compound, space group, system, functional, density of states within about 0.2 eV of the Fermi level [states/eV per atom]
lanthanum yttrium oxide (La₃YO), #221, at 0.5 GPa, AM05+SOC, 0.881